Q: What does r²SCAN give for an O atom (bonded to 1 In, 1 Ga and 2 Zn; 2.53 Å from the defect) at an O vacancy (charge 0; the missing O was bonded to 1 In and 2 Ga; nearest metals Ga at 1.5 Å, Ga at 1.6 Å, In at 2.7 Å, Zn at 3.3 Å and In at 3.5 Å) in amorphous InGaZnO_x (In/Ga/Zn molar ratio 1/3/2) (remark: not checked against measurements; a learned potential made the glass; with the core hole its sign may differ)?
A: The initial-state O 1s binding-energy shift (relative to its element's mean in the defect-free film) is 0.49 eV and the initial-state O 1s binding-energy shift (relative to the same atom without the defect) is -0.07 eV.

Q: What does r²SCAN give for an O atom (bonded to 2 Ga and 1 Zn; 2.75 Å from the defect) at interstitial H (charge +1; as a hydroxyl; nearest metals Zn at 2.5 Å, Zn at 2.5 Å, Zn at 2.5 Å, Ga at 3.2 Å and Ga at 3.2 Å) in amorphous InGaZnO_x (In/Ga/Zn molar ratio 1/2/1) (remark: not checked against measurements; a learned potential made the glass; without the cell's charged background, about 0.2 eV higher per unit of positive charge; with the core hole its sign may differ)?
A: The initial-state O 1s binding-energy shift (relative to its element's mean in the defect-free film) is -0.06 eV and the initial-state O 1s binding-energy shift (relative to the same atom without the defect) is -0.06 eV.